{"formula": "1T-SnSe2", "sg": "P-3m1", "case": "sheet, 3 layers", "xc": "PBE+D3(BJ)", "electron affinity (EA) [eV]": 5.26, "experiment": "SnSe2 (P-3m1): electron affinity = 5.18 eV (n-type)"}
{"formula": "Al5W", "sg": "P6_322, No. 182", "case": "neutral V_Al (site 2 of 3), 36-atom supercell", "xc": "DFT (PBEsol)", "density of electronic states g(E) within roughly 0.4 eV on either side of the Fermi level [states/eV per atom]": 0.259}
{"formula": "Al2CuAg", "sg": "Imm2, No. 44", "xc": "EAM (force field)", "remark": "doubtful: it relaxed to a cell whose proportions differ from the given one's by over 8%; without LO-TO splitting", "highest Γ-point phonon frequency [cm-1]": 310}
{"formula": "(110)-oriented rocksalt MgO surface", "case": "8.9-Å-thick slab", "xc": "PBE0@PBE", "calculated VBM–CBM gap [eV]": 4.39, "experiment": "bulk MgO (rock salt, Fm-3m): band gap = 7.7 eV"}
{"formula": "CuNiCo", "sg": "P3m1, No. 156", "xc": "PET-OMat-S (machine-learned potential)", "atomic volume [Å³ per atom]": 11.1}
{"formula": "alpha-Bi2Mg3", "sg": "P-3m1, No. 164", "xc": "PET-OMat-S (machine-learned potential)", "atomic volume [Å³ per atom]": 28.7}
{"formula": "(100)-oriented Cd5Se4Te surface", "sg": "I-4m2, No. 119", "case": "8.9-Å-thick slab", "xc": "DFT (PBE)", "electron affinity (EA) [eV]": 4.32}
{"formula": "BN", "sg": "P-6m2, No. 187", "case": "neutral V_N (site 2 of 2), 36-atom supercell, N-rich conditions", "xc": "optB88-vdW", "remark": "doubtful: it includes the strain energy of another functional's geometry", "E_form [eV]": 8.26}